{"compound": "α-In2Se3-type monolayer of Ga2S2Se (S-Ga-S-Ga-Se from the bottom)", "system": "coherent polarization reversal at fixed lattice, polar form having its fourfold metal below", "method": "HSE06 on r²SCAN+rVV10 geometries", "remark": "not checked against measurements; not at this method's own saddle", "energy barrier to reverse the polar form [meV per 5-atom cell]": 65.30}
{"compound": "α-In2Se3-type monolayer of Al2Se2Te (Se-Al-Se-Al-Te from the bottom)", "system": "coherent polarization reversal at fixed lattice, polar form having its fourfold metal below", "method": "DFT-PBEsol", "remark": "not checked against measurements; the gap closes away from the polar form, so it's sensitive to the k-mesh", "energy barrier to reverse the polar form [meV per 5-atom cell]": 161.47, "backward polarization reversal barrier from the reversed form [meV per 5-atom cell]": 82.46}